DFT results

(100)-oriented B3N2P surface [Imm2], slab thickness = 4.1 Å | HSE06@PBE | ionization potential 6.45 eV